PBEsol ΔSCF on r²SCAN+rVV10 geometries run on H-terminated Si(100)-(2×1) (one H per dimer atom), surface Si atom (bonded to 3 Si, and to Si of the adsorbate; level with the adsorbate-free surface's top heavy atom) beside the adsorbed product of the step Si-H* + SiH2I2 → Si-SiH2I* + HI, 0.85 nm⁻² coverage (remark: its lab check passed, but had no case like this; the product may have lower forms) finished: core-level Si 2p3/2 binding energy (from the vacuum level of the adsorbate-free surface, calibrated to one measured line) = 104.14 eV, core-level Si 2p3/2 binding-energy shift (relative to the substrate's own line) = 0.15 eV